{"formula": "LiTaIrAl", "sg": "F-43m", "xc": "EV93", "mean electron effective mass [m_e]": 0.36}